Relaxed structures from a DFT study of an Al vacancy near the interface of pseudomorphic Al0.25Ga0.75N on GaN(0001)

They can include metastable forms and reference structures, such as a clean host or a free molecule. Learned potentials proposed many of the starting structures, and made any amorphous part.

A periodic cell (Al39Ga280N320, charge +2, net moment 1 μB), relaxed in HSE06:
639
Lattice="12.7344 11.0283 0 -12.7344 11.0283 0 0 0 25.7721" pbc="T T T"
N -0.005 1.839 0.715
N -4.781 4.594 0.712
N -1.594 4.594 0.714
N 1.587 4.592 0.712
N 4.775 4.591 0.706
N 6.364 7.346 0.656
N -6.371 7.353 0.668
N -3.188 7.356 0.712
N -0.003 7.351 0.668
N 3.182 7.35 0.707
N -11.146 10.106 0.714
N -7.965 10.109 0.712
N -4.778 10.111 0.708
N -1.598 10.109 0.709
N 1.591 10.105 0.71
N 4.77 10.104 0.708
N 7.956 10.104 0.707
N 11.135 10.104 0.71
N -9.554 12.866 0.665
N -6.372 12.869 0.706
N -3.19 12.867 0.656
N -0.005 12.867 0.706
N 3.179 12.863 0.664
N 6.363 12.866 0.71
N 9.546 12.864 0.667
N -4.784 15.619 0.702
N -1.598 15.618 0.701
N 1.584 15.619 0.707
N 4.773 15.621 0.71
N -3.191 18.377 0.702
N -0.006 18.377 0.664
N 3.179 18.381 0.712
Ga -3.188 3.669 1.338
Ga 3.18 3.669 1.339
Ga -4.784 6.436 1.338
Ga -1.591 6.436 1.339
Ga 1.584 6.435 1.338
Ga 4.777 6.433 1.336
Ga -6.37 9.185 1.338
Ga -0.004 9.184 1.338
Ga 3.181 9.188 1.349
Ga 6.363 9.18 1.333
Ga 9.545 9.186 1.346
Ga -11.142 11.949 1.339
Ga -7.968 11.95 1.339
Ga 1.593 11.948 1.335
Ga 4.767 11.947 1.335
Ga 7.959 11.947 1.335
Ga 11.132 11.947 1.338
Ga -4.774 11.951 1.337
Ga -1.602 11.95 1.334
Ga -3.189 14.697 1.334
Ga -0.005 14.702 1.345
Ga 3.179 14.696 1.334
Ga 6.363 14.702 1.349
Ga -4.785 17.461 1.334
Ga -1.593 17.461 1.332
Ga 1.582 17.461 1.335
Ga 4.777 17.463 1.337
Ga -0.005 20.21 1.337
Ga -0.005 3.675 1.353
Ga -9.555 9.189 1.352
Ga -3.188 9.191 1.35
Ga -6.372 14.703 1.352
N -3.185 3.674 3.295
N 0 3.677 3.304
N 3.183 3.675 3.296
N -4.778 6.436 3.295
N -1.591 6.435 3.296
N 1.589 6.434 3.295
N 4.776 6.433 3.293
N -9.551 9.192 3.303
N -6.368 9.191 3.295
N -3.186 9.192 3.302
N -0.002 9.188 3.295
N 3.182 9.188 3.301
N 6.365 9.185 3.29
N 9.549 9.188 3.298
N -11.141 11.95 3.296
N -1.597 11.949 3.291
N 1.591 11.947 3.292
N 4.772 11.946 3.292
N 7.959 11.946 3.292
N 11.14 11.948 3.294
N -7.961 11.95 3.296
N -4.776 11.95 3.293
N -6.369 14.704 3.303
N -3.186 14.702 3.291
N -0.003 14.704 3.298
N 3.182 14.701 3.291
N 6.366 14.704 3.301
N -4.779 17.461 3.291
N -1.592 17.461 3.289
N 1.589 17.462 3.292
N 4.777 17.463 3.294
N -0.001 20.216 3.293
Ga -0.001 1.838 3.932
Ga -4.776 4.596 3.931
Ga -1.594 4.596 3.933
Ga 1.592 4.596 3.935
Ga 4.773 4.596 3.935
Ga -6.368 7.354 3.935
Ga -3.185 7.353 3.933
Ga -0.001 7.353 3.936
Ga 3.183 7.35 3.933
Ga 6.366 7.351 3.935
Ga -11.144 10.111 3.931
Ga -7.959 10.111 3.934
Ga -4.778 10.111 3.934
Ga -1.593 10.111 3.932
Ga 1.59 10.109 3.931
Ga 4.775 10.108 3.93
Ga 7.956 10.108 3.928
Ga 11.142 10.109 3.929
Ga -9.551 12.867 3.938
Ga -6.368 12.866 3.935
Ga -3.185 12.866 3.935
Ga -0.002 12.865 3.929
Ga 3.182 12.865 3.932
Ga 6.366 12.864 3.929
Ga 9.549 12.866 3.933
Ga -4.775 15.624 3.933
Ga -1.594 15.623 3.928
Ga 1.592 15.623 3.927
Ga 4.774 15.624 3.929
Ga -3.185 18.378 3.928
Ga -0.001 18.38 3.931
Ga 3.183 18.38 3.93
N 0.003 1.841 5.891
N -4.774 4.598 5.888
N -1.59 4.598 5.891
N 1.596 4.597 5.894
N 4.777 4.596 5.895
N -6.365 7.357 5.892
N -3.182 7.356 5.891
N 0.003 7.353 5.894
N 3.186 7.351 5.893
N 6.368 7.352 5.892
N -11.14 10.113 5.89
N -7.956 10.114 5.893
N -4.775 10.114 5.893
N -1.591 10.111 5.891
N 1.593 10.109 5.89
N 4.777 10.108 5.889
N 7.958 10.109 5.887
N 11.144 10.111 5.886
N -9.547 12.87 5.897
N -6.366 12.869 5.895
N -3.183 12.867 5.893
N 0.001 12.866 5.888
N 3.185 12.866 5.888
N 6.368 12.867 5.887
N 9.551 12.868 5.889
N -4.773 15.625 5.892
N -1.591 15.624 5.887
N 1.594 15.624 5.885
N 4.777 15.626 5.887
N -3.183 18.381 5.887
N 0.002 18.382 5.887
N 3.186 18.384 5.888
Ga -3.183 3.679 6.522
Ga 0.002 3.679 6.526
Ga 3.186 3.679 6.531
Ga -4.774 6.436 6.524
Ga -1.591 6.435 6.525
Ga 1.594 6.434 6.529
Ga 4.777 6.434 6.529
Ga -9.548 9.193 6.524
Ga -6.365 9.194 6.528
Ga -3.183 9.193 6.527
Ga 0.001 9.192 6.525
Ga 3.185 9.19 6.525
Ga 6.368 9.191 6.524
Ga 9.552 9.193 6.519
Ga -1.59 11.949 6.525
Ga 1.593 11.947 6.522
Ga 4.777 11.947 6.521
Ga 7.959 11.948 6.52
Ga 11.144 11.95 6.521
Ga -11.141 11.95 6.526
Ga -7.956 11.951 6.531
Ga -4.774 11.95 6.529
Ga -6.365 14.706 6.528
Ga -3.18 14.706 6.523
Ga 0.004 14.705 6.519
Ga 3.186 14.705 6.52
Ga 6.369 14.706 6.521
Ga -4.773 17.464 6.523
Ga -1.589 17.463 6.519
Ga 1.595 17.463 6.519
Ga 4.777 17.463 6.522
Ga 0.002 20.221 6.519
N -3.18 3.68 8.481
N 0.006 3.682 8.489
N 3.192 3.68 8.495
N -4.772 6.438 8.483
N -1.589 6.438 8.485
N 1.598 6.435 8.491
N 4.781 6.432 8.493
N -9.543 9.197 8.487
N -6.363 9.198 8.49
N -3.183 9.197 8.49
N 0.002 9.193 8.485
N 3.188 9.188 8.489
N 6.37 9.189 8.485
N 9.555 9.195 8.48
N 1.595 11.946 8.481
N 4.779 11.946 8.48
N 7.962 11.949 8.479
N -11.136 11.954 8.488
N -7.953 11.956 8.495
N -4.774 11.955 8.493
N -1.59 11.951 8.487
N 11.147 11.953 8.479
N -6.36 14.709 8.495
N -3.177 14.707 8.485
N 0.007 14.705 8.481
N 3.19 14.705 8.478
N 6.372 14.706 8.481
N -4.77 17.466 8.485
N -1.585 17.465 8.478
N 1.6 17.465 8.477
N 4.781 17.465 8.48
N 0.006 20.224 8.477
Ga 0.003 1.842 9.114
Ga -4.771 4.599 9.113
Ga -1.59 4.6 9.116
Ga 1.599 4.598 9.124
Ga 4.782 4.597 9.127
Ga -6.363 7.356 9.113
Ga -3.181 7.356 9.118
Ga 0.003 7.355 9.116
Ga 3.19 7.351 9.124
Ga 6.372 7.354 9.119
Ga -11.139 10.114 9.113
Ga -7.953 10.117 9.123
Ga -4.773 10.117 9.124
Ga -1.587 10.113 9.118
Ga 1.595 10.11 9.117
Ga 4.78 10.111 9.116
Ga 7.961 10.113 9.111
Ga 11.149 10.115 9.108
Ga -9.546 12.871 9.124
Ga -6.362 12.873 9.127
Ga -3.18 12.87 9.12
Ga 0.006 12.866 9.113
Ga 3.188 12.867 9.11
Ga 6.37 12.867 9.112
Ga 9.553 12.87 9.109
Ga -4.764 15.63 9.111
Ga -1.582 15.628 9.109
Ga 1.602 15.627 9.108
Ga 4.78 15.627 9.112
Ga -3.175 18.385 9.108
Ga 0.009 18.385 9.104
Ga 3.19 18.384 9.112
N 0.005 1.842 11.076
N -4.768 4.603 11.074
N -1.588 4.603 11.078
N 1.609 4.597 11.093
N 4.793 4.592 11.103
N 3.198 7.342 11.093
N 6.373 7.347 11.087
N -6.361 7.363 11.072
N -3.18 7.36 11.08
N 0.007 7.354 11.076
N -11.137 10.118 11.074
N -7.949 10.129 11.091
N -4.775 10.129 11.093
N -1.586 10.116 11.082
N 1.597 10.107 11.079
N 4.783 10.108 11.079
N 7.96 10.112 11.073
N 11.153 10.118 11.068
N -9.542 12.874 11.093
N -6.361 12.885 11.103
N -3.184 12.874 11.088
N 0.006 12.864 11.075
N 3.189 12.866 11.068
N 6.37 12.866 11.072
N 9.554 12.871 11.067
N -4.753 15.636 11.076
N -1.579 15.63 11.071
N 1.607 15.629 11.068
N 4.781 15.63 11.072
N -3.17 18.385 11.071
N 0.014 18.388 11.061
N 3.194 18.387 11.073
Ga -3.18 3.678 11.707
Ga 0.004 3.681 11.7
Ga 3.197 3.679 11.727
Ga -4.773 6.439 11.71
Ga -1.588 6.441 11.711
Ga 1.594 6.438 11.716
Ga 4.788 6.427 11.727
Ga -9.545 9.197 11.697
Ga -6.362 9.194 11.714
Ga -3.182 9.199 11.704
Ga 0.004 9.191 11.711
Ga 3.191 9.188 11.703
Ga 6.374 9.19 11.71
Ga 9.56 9.201 11.687
Ga 1.602 11.947 11.707
Ga 4.779 11.949 11.707
Ga -11.141 11.952 11.709
Ga -7.952 11.962 11.726
Ga -4.775 11.963 11.728
Ga -1.587 11.953 11.711
Ga 7.964 11.953 11.705
Ga 11.143 11.955 11.704
Ga -6.331 14.727 11.706
Ga -3.165 14.715 11.703
Ga 0.018 14.707 11.688
Ga 3.194 14.703 11.705
Ga 6.373 14.707 11.695
Ga -4.756 17.471 11.703
Ga -1.572 17.471 11.694
Ga 1.603 17.467 11.701
Ga 4.785 17.466 11.707
Ga 0.007 20.223 11.701
N 9.563 9.205 13.637
N 0.025 14.704 13.638
N 6.374 14.705 13.646
N -3.179 3.647 13.671
N 3.221 3.649 13.721
N 0.011 3.684 13.655
N 4.825 6.408 13.726
N -4.802 6.459 13.674
N -1.562 6.462 13.677
N 1.569 6.452 13.684
N 6.375 9.141 13.678
N -9.54 9.206 13.652
N -6.363 9.171 13.682
N -3.193 9.213 13.661
N -0.001 9.16 13.677
N 3.194 9.17 13.66
N -11.112 11.972 13.674
N -7.967 12.001 13.72
N -4.773 12.007 13.726
N -1.627 11.977 13.679
N 1.628 11.957 13.672
N 4.751 11.955 13.672
N 7.991 11.964 13.668
N 11.115 11.973 13.668
N -3.151 14.69 13.677
N 3.197 14.666 13.669
N -6.28 14.756 13.699
N -4.771 17.494 13.677
N -1.536 17.49 13.657
N 1.579 17.484 13.666
N 4.815 17.485 13.671
N 0.008 20.193 13.666
Ga -0.005 1.846 14.284
Ga 4.842 4.549 14.3
Ga -4.774 4.6 14.284
Ga -1.591 4.603 14.284
Ga 1.596 4.6 14.287
Ga 3.196 7.336 14.295
Al 6.39 7.342 14.268
Al -6.362 7.36 14.274
Ga -3.186 7.367 14.287
Al 0.001 7.357 14.276
Ga -11.139 10.112 14.283
Ga -7.953 10.118 14.286
Ga -4.782 10.132 14.295
Ga -1.592 10.119 14.286
Ga 1.601 10.101 14.286
Ga 4.782 10.101 14.285
Ga 7.968 10.111 14.278
Ga 11.151 10.12 14.28
Al -9.564 12.864 14.283
Ga -6.375 12.95 14.3
Al -3.179 12.89 14.268
Ga 0.011 12.87 14.278
Al 3.191 12.862 14.269
Ga 6.37 12.869 14.283
Al 9.549 12.871 14.269
Ga -1.543 15.641 14.267
Ga 1.612 15.626 14.28
Ga 4.786 15.625 14.283
Ga -4.684 15.675 14.348
Ga -3.142 18.408 14.267
Al 0.023 18.39 14.261
Ga 3.197 18.388 14.281
N -0.019 1.879 16.244
N -4.807 4.587 16.242
N -1.566 4.591 16.243
N 1.575 4.573 16.25
N 6.413 7.277 16.166
N -6.364 7.375 16.172
N -3.193 7.419 16.245
N 0.008 7.355 16.173
N -11.117 10.087 16.242
N -7.988 10.117 16.249
N -1.633 10.119 16.245
N 1.636 10.067 16.244
N 4.76 10.059 16.243
N 7.991 10.081 16.236
N 11.116 10.097 16.239
N -9.605 12.841 16.178
N -3.22 12.942 16.166
N 0.003 12.9 16.237
N 3.188 12.854 16.166
N 6.364 12.896 16.241
N 9.541 12.869 16.166
N -1.522 15.625 16.223
N 1.577 15.605 16.238
N 4.811 15.609 16.241
N -3.143 18.43 16.223
N 0.024 18.387 16.157
N 3.195 18.421 16.239
N 3.238 7.311 16.26
N -4.781 10.182 16.26
N -6.525 13.189 16.407
N -7.762 15.328 16.407
Ga -3.191 3.672 16.846
Al -0.021 3.678 16.845
Ga -4.784 6.445 16.848
Ga -1.594 6.452 16.847
Al -9.56 9.184 16.844
Al -3.198 9.225 16.843
Ga -0.005 9.189 16.847
Al 3.201 9.16 16.842
Ga 6.388 9.16 16.842
Al 9.558 9.197 16.836
Ga 1.606 11.938 16.841
Ga 4.772 11.936 16.843
Ga 7.96 11.949 16.843
Ga -1.601 11.98 16.842
Ga 11.117 11.954 16.847
Al 0.021 14.703 16.835
Ga 3.195 14.689 16.843
Al 6.368 14.703 16.841
Ga -3.191 14.802 16.766
Ga -4.694 17.4 16.766
Ga -1.549 17.48 16.829
Ga 1.6 17.463 16.841
Ga 4.789 17.466 16.847
Ga -0.004 20.207 16.844
Ga 3.1 3.59 16.892
Ga 1.585 6.433 16.858
Ga 4.856 6.409 16.89
Ga -6.372 9.195 16.859
Ga -11.194 11.925 16.859
Ga -8.079 11.928 16.891
Ga -4.754 12.033 16.89
N -6.788 14.464 17.008
N -6.543 14.605 18.393
N -0.022 3.672 18.735
N -9.567 9.18 18.734
N -3.197 9.202 18.732
N 3.181 9.174 18.73
N 9.541 9.179 18.726
N -3.214 14.673 18.731
N -0.008 14.699 18.725
N 6.362 14.699 18.733
N -4.818 17.448 18.731
N -3.195 3.636 18.801
N 3.129 3.612 18.818
N 1.549 6.447 18.808
N 4.804 6.428 18.808
N -4.814 6.454 18.803
N -1.57 6.456 18.802
N 6.366 9.13 18.792
N -6.378 9.155 18.809
N -0.01 9.156 18.801
N -8.045 11.939 18.818
N -11.142 11.952 18.81
N -4.766 11.979 18.809
N -1.641 11.977 18.792
N 1.618 11.958 18.797
N 4.739 11.952 18.799
N 7.982 11.956 18.799
N 11.093 11.959 18.802
N 3.18 14.659 18.799
N -1.561 17.475 18.785
N 1.555 17.473 18.797
N 4.804 17.477 18.803
N -0.012 20.172 18.8
Ga -4.754 15.635 19.335
Ga -0.029 1.841 19.419
Ga -4.792 4.59 19.41
Ga -1.607 4.594 19.412
Ga 1.536 4.594 19.427
Ga 4.696 4.587 19.377
Al -6.373 7.345 19.411
Al 6.37 7.341 19.393
Ga -3.193 7.364 19.409
Al -0.015 7.356 19.41
Ga 3.165 7.36 19.415
Ga -11.154 10.09 19.418
Ga -7.989 10.069 19.428
Ga -4.778 10.094 19.416
Ga -1.607 10.111 19.407
Ga 1.594 10.101 19.406
Ga 4.767 10.096 19.405
Ga 7.96 10.1 19.406
Ga 11.127 10.1 19.409
Al -9.601 12.841 19.439
Ga -6.415 12.805 19.377
Al -3.19 12.875 19.393
Ga -0.002 12.87 19.404
Al 3.181 12.858 19.404
Ga 6.36 12.869 19.407
Al 9.536 12.863 19.408
Ga -1.582 15.622 19.387
Ga 1.584 15.613 19.406
Ga 4.778 15.614 19.409
Ga -3.178 18.383 19.387
Al -0.001 18.374 19.405
Ga 3.177 18.375 19.411
N 4.803 4.555 21.312
N 6.363 7.34 21.273
N -6.375 7.351 21.297
N -0.008 7.351 21.296
N -9.572 12.856 21.309
N -6.389 12.912 21.311
N -3.195 12.869 21.273
N 3.177 12.86 21.291
N 9.54 12.862 21.296
N -4.849 15.581 21.276
N -1.579 15.596 21.34
N -3.2 18.402 21.34
N -0.01 18.372 21.291
N -0.015 1.871 21.37
N -4.816 4.575 21.365
N -1.57 4.576 21.366
N 1.546 4.573 21.372
N -3.192 7.393 21.364
N 3.179 7.379 21.362
N -11.122 10.083 21.37
N -8.002 10.085 21.372
N -4.755 10.095 21.363
N -1.633 10.093 21.359
N 1.62 10.084 21.36
N 4.739 10.081 21.358
N 7.983 10.082 21.358
N 11.099 10.082 21.363
N -0.008 12.899 21.357
N 6.359 12.899 21.363
N 1.549 15.599 21.36
N 4.8 15.601 21.364
N 3.175 18.413 21.365
Ga -3.199 14.69 21.949
Ga -4.796 17.455 21.949
Ga -3.195 3.664 21.974
Al -0.017 3.672 21.982
Ga 3.165 3.658 21.972
Ga -4.79 6.435 21.974
Ga -1.595 6.438 21.975
Ga 1.572 6.437 21.978
Ga 4.779 6.429 21.956
Al -9.564 9.181 21.981
Ga -6.375 9.175 21.979
Al -3.19 9.191 21.973
Ga -0.007 9.182 21.972
Al 3.179 9.186 21.971
Ga 6.361 9.175 21.966
Al 9.54 9.181 21.965
Ga -11.16 11.94 21.985
Ga -7.986 11.944 21.972
Ga 1.594 11.947 21.969
Ga 4.762 11.946 21.969
Ga 7.957 11.947 21.971
Ga 11.119 11.944 21.976
Ga -4.777 11.955 21.957
Ga -1.606 11.951 21.966
Al -6.387 14.694 21.955
Al -0.01 14.699 21.963
Ga 3.177 14.69 21.97
Al 6.36 14.7 21.973
Ga -1.593 17.458 21.962
Ga 1.577 17.459 21.972
Ga 4.776 17.46 21.974
Ga -0.013 20.2 21.975
N -6.376 14.701 23.839
N -3.19 3.633 23.928
N 3.179 3.635 23.919
N -0.008 3.673 23.869
N 4.804 6.441 23.907
N -4.815 6.452 23.927
N -1.564 6.452 23.927
N 1.551 6.451 23.927
N -6.373 9.15 23.928
N 6.361 9.14 23.918
N -9.558 9.188 23.869
N -3.191 9.192 23.862
N -0.007 9.15 23.924
N 3.178 9.184 23.861
N 9.542 9.18 23.856
N -11.118 11.963 23.933
N -7.997 11.967 23.919
N -4.754 11.971 23.907
N -1.637 11.968 23.918
N 1.618 11.964 23.922
N 4.735 11.961 23.923
N 7.986 11.96 23.924
N 11.1 11.961 23.928
N -3.2 14.666 23.899
N -0.011 14.702 23.854
N 3.176 14.661 23.924
N 6.361 14.701 23.864
N -4.818 17.466 23.9
N -1.566 17.475 23.914
N 1.551 17.477 23.924
N 4.804 17.479 23.927
N -0.008 20.174 23.926
Ga -0.011 1.84 24.538
Ga -4.787 4.59 24.533
Ga -1.596 4.592 24.536
Ga 1.579 4.591 24.535
Ga 4.773 4.588 24.531
Al -6.373 7.349 24.543
Al 6.361 7.344 24.53
Ga -3.191 7.357 24.534
Al -0.008 7.352 24.543
Ga 3.179 7.353 24.529
Ga -11.147 10.101 24.538
Ga -7.97 10.103 24.535
Ga -4.778 10.108 24.53
Ga -1.603 10.107 24.531
Ga 1.591 10.104 24.531
Ga 4.766 10.102 24.529
Ga 7.957 10.1 24.528
Ga 11.129 10.1 24.531
Al -9.559 12.863 24.541
Ga -6.375 12.87 24.531
Al -3.193 12.867 24.53
Ga -0.007 12.869 24.527
Al 3.178 12.862 24.538
Ga 6.361 12.868 24.531
Al 9.543 12.863 24.542
Ga -4.79 15.615 24.527
Ga -1.597 15.617 24.523
Ga 1.58 15.616 24.528
Ga 4.774 15.617 24.532
Ga -3.192 18.378 24.523
Al -0.007 18.375 24.538
Ga 3.177 18.381 24.534
